crystal	case	method	remark	result
RhCl(CO)2(ads) → Rh(CO)2(ads) + Cl(ads) over Cl-precovered (5.9 per nm²) Al/Rh-terminated RhAl(110)	1.01 nm² surface supercell	harmonic transition-state theory on RPBE//rev-vdW-DF2	an adsorbed state may be short-lived; the saddle has no imaginary mode on a rigid slab; may be too fast, as any rise to the separated fragments isn't counted	log10(kf/s⁻¹) at 200 °C 12.3; log10(kf/s⁻¹) at 300 °C 12.3; log10(kf/s⁻¹) at 400 °C 12.3
reaction Ti(CH3)2Cp2* + H* → Ti(CH3)Cp2* + CH4* on Si/Ti-terminated C54-TiSi2(131) (axes a < b < c)	-	harmonic transition-state theory on RPBE//rev-vdW-DF2	only an estimate, as no saddle converged	log10 of the forward rate coefficient in s⁻¹ per surface site at 200 °C, for unit coverages of the reactants 8.8; log10 of the forward rate coefficient in s⁻¹ per surface site at 300 °C, for unit coverages of the reactants 9.8; log10 of the forward rate coefficient in s⁻¹ per surface site at 400 °C, for unit coverages of the reactants 10.5
reaction TiCl4* → TiCl3* + Cl* on Al-terminated γ-TiAl(110) precovered with 6.6 C2H5 per nm²	1.37 nm² surface supercell	harmonic transition-state theory on rev-vdW-DF2	this method missed its lab check on clean surfaces' barriers; the surface itself rearranges; the program warned about an electronic state; an adsorbed state may be short-lived; the saddle has no imaginary mode on a rigid slab; the layer rearranges into a higher form than its reference, and a lower one may exist; may include a further rebuilding of the surface; may be too fast, as any rise to the separated fragments isn't counted	log10(kf/s⁻¹) at 200 °C -5.9; log10(kf/s⁻¹) at 300 °C -2.7; log10(kf/s⁻¹) at 400 °C -0.4
elementary reaction SiH3SiH2SiH2* → SiH3SiH2* + SiH2* on the Sc–Si termination of ScSi(010) (indices for a cell with c < a < b)	-	harmonic transition-state theory on r2SCAN+rVV10//rev-vdW-DF2	the same calculation in rev-vdW-DF2 missed its lab check on barriers; an adsorbate has partly split	log10(kf/s⁻¹) at 200 °C 5.5; log10(kf/s⁻¹) at 300 °C 6.9; log10(kf/s⁻¹) at 400 °C 7.8
detachment of the dmap ligand from AlH2(dmap)* on Ni2Al3(10-11) (Al-terminated)	dmap: 1-dimethylamino-2-propoxide	harmonic transition-state theory on rev-vdW-DF2	this method missed its lab check on barriers; the surface itself rearranges; the barrier may be too low, as DFT didn't follow the whole path; DFT didn't follow the whole path	log10(kf/s⁻¹) at 200 °C -1.3; log10(kf/s⁻¹) at 300 °C 1.2; log10(kf/s⁻¹) at 400 °C 3.0; lg(k_rev/s⁻¹) at 300 °C, site-normalised, unit coverages 1.7; common logarithm of the reaction probability per molecule striking the surface from the gas at 300 °C 0.0
the reaction Ir(CH2CHCHCH2)(Cp)* + O* → Ir(cyclo[CCHCHCHCH])(CH2CHCHCH2)* + OH* on Ir(111) precovered with 7.4 O per nm²	1.61 nm² cell	harmonic transition-state theory on optB88-vdW//rev-vdW-DF2	the same calculation in rev-vdW-DF2 missed its lab check on clean surfaces' barriers; may be too fast, as any rise to the separated fragments isn't counted	log10 of the forward rate coefficient in s⁻¹ per surface site at 200 °C, for unit coverages of the reactants 6.5; log10 of the forward rate coefficient in s⁻¹ per surface site at 300 °C, for unit coverages of the reactants 7.7; log10 of the forward rate coefficient in s⁻¹ per surface site at 400 °C, for unit coverages of the reactants 8.6
reaction Al(N(CH3)2)2(CH3O)* → Al(N(CH3)2)(CH3O)* + N(CH3)2* on Al-terminated D023-ZrAl3(110)	-	harmonic transition-state theory on rev-vdW-DF2	this method missed its lab check on barriers	log10(kf/s⁻¹) at 200 °C 6.2; log10(kf/s⁻¹) at 300 °C 7.7; log10(kf/s⁻¹) at 400 °C 8.7; lg(k_rev/s⁻¹) at 300 °C, site-normalised, unit coverages 6.4; common logarithm of the reaction probability per molecule striking the surface from the gas at 300 °C 0.0
AlI3* → AlI2* + I* on Ti-precovered, Al-terminated Al3Ti(110) (17.9 Ti/nm²)	1.4 nm² surface supercell	harmonic transition-state theory on rev-vdW-DF2	this method missed its lab check on clean surfaces' barriers; the surface itself rearranges; the program warned about an electronic state; an adsorbate has partly split; it may split as it lands; the saddle is mainly another motion than the bond's breaking; may be too fast, as any rise to the separated fragments isn't counted; further bonds break past the saddle	log10(kf/s⁻¹) at 200 °C 12.1; log10(kf/s⁻¹) at 300 °C 12.2; log10(kf/s⁻¹) at 400 °C 12.2
the reaction Nb(CH3)3Cl2* → Nb(CH3)2Cl2* + CH3* on Si-terminated NbSi2(10-12) precovered with 13.7 Si per nm²	1.53 nm² cell	harmonic transition-state theory on RPBE//rev-vdW-DF2	an adsorbed state may be short-lived; a ligand has nearly left the adsorbed molecule; the layer has a lower arrangement that the search missed; the barrier may be too high, as the path starts above the reactants' lowest state; may be too fast, as any rise to the separated fragments isn't counted; the reactant is unbound in this method, so this means little	log10(kf/s⁻¹) at 200 °C -0.2; log10(kf/s⁻¹) at 300 °C 1.8; log10(kf/s⁻¹) at 400 °C 3.3
elementary step SiH3CH3* → SiH2CH3* + H* on the Co/Si-terminated CoSi(100) surface precovered by 2.6 acac nm⁻²	1.56 nm² cell, acac: acetylacetonate	harmonic transition-state theory on rev-vdW-DF2	this method missed its lab check on clean surfaces' barriers	log10(kf/s⁻¹) at 200 °C 9.3; log10(kf/s⁻¹) at 300 °C 9.6; log10(kf/s⁻¹) at 400 °C 9.8
the reaction SiF3N(CH3)2* → N(CH3)2* + SiF3* on Si/Ti-terminated Ti5Si3(0001)	-	harmonic transition-state theory on rev-vdW-DF2	this method missed its lab check on barriers; the program warned about an electronic state	log10(kf/s⁻¹) at 200 °C 8.0; log10(kf/s⁻¹) at 300 °C 8.9; log10(kf/s⁻¹) at 400 °C 9.6; lg(k_rev/s⁻¹) at 300 °C, site-normalised, unit coverages 2.3; common logarithm of the reaction probability per molecule striking the surface from the gas at 300 °C 0.0
the reaction CHCHCCCHCHCC* + O* → CCHCCCHCHCC* + OH* on Rh(100)	-	harmonic transition-state theory on r2SCAN+rVV10//rev-vdW-DF2	the same calculation in rev-vdW-DF2 missed its lab check on barriers	log10 of the forward rate coefficient in s⁻¹ per surface site at 200 °C, for unit coverages of the reactants -0.8; log10 of the forward rate coefficient in s⁻¹ per surface site at 300 °C, for unit coverages of the reactants 1.5; log10 of the forward rate coefficient in s⁻¹ per surface site at 400 °C, for unit coverages of the reactants 3.2; lg(k_rev/s⁻¹) at 300 °C, site-normalised, unit coverages 1.9
the reaction CH3CH2OH* → CH3CHOH* + H* on Ru(0001) precovered with 5.9 CH3 per nm²	1.02 nm² cell	harmonic transition-state theory on r2SCAN+rVV10//rev-vdW-DF2	the same calculation in rev-vdW-DF2 missed its lab check on clean surfaces' barriers	log10(kf/s⁻¹) at 200 °C 5.1; log10(kf/s⁻¹) at 300 °C 6.3; log10(kf/s⁻¹) at 400 °C 7.2; lg(k_rev/s⁻¹) at 300 °C, site-normalised, unit coverages 5.9; log10 of the probability of reaction per impinging gas molecule at 300 °C, provided the layer does not block it -5.8
reaction Ni(CH2CHCH2)2* → Ni(CH2CHCH2)* + CH2CHCH2* on Ni-terminated δ-Ni2Si(100) (axes b < a < c) precovered with 13.4 Si per nm²	1.05 nm² surface supercell	harmonic transition-state theory on optB88-vdW//rev-vdW-DF2	the same calculation in rev-vdW-DF2 missed its lab check on clean surfaces' barriers; the surface itself rearranges; may be too fast, as any rise to the separated fragments isn't counted	log10(kf/s⁻¹) at 200 °C 11.3; log10(kf/s⁻¹) at 300 °C 11.5; log10(kf/s⁻¹) at 400 °C 11.7; common logarithm of the reaction probability per molecule striking the surface from the gas at 300 °C 0.0
reaction Mo((CH3)3CN)2(N(CH3)2)2* → Mo((CH3)3CN)2(CH3NCH2)(N(CH3)2)* + H* on Si-terminated tetragonal MoSi2(112) precovered with 1.8 (CH3)3CN per nm²	1.65 nm² surface supercell	harmonic transition-state theory on r2SCAN+rVV10//rev-vdW-DF2	the same calculation in rev-vdW-DF2 missed its lab check on clean surfaces' barriers; the surface itself rearranges; the barrier may be far too high, as the path may not begin at the reactant's lowest pose; only an estimate, as no saddle converged; may be too fast, as any rise to the separated fragments isn't counted	log10(kf/s⁻¹) at 200 °C 5.0; log10(kf/s⁻¹) at 300 °C 6.4; log10(kf/s⁻¹) at 400 °C 7.5
reaction CO* → C* + O* on Al-terminated RuAl(100) precovered with 11.2 CO per nm²	1.07 nm² surface supercell	harmonic transition-state theory on RPBE//rev-vdW-DF2	the surface itself rearranges	log10(kf/s⁻¹) at 200 °C -26.5; log10(kf/s⁻¹) at 300 °C -20.4; log10(kf/s⁻¹) at 400 °C -16.1; log10 of the probability of reaction per impinging gas molecule at 300 °C, provided the layer does not block it -34.0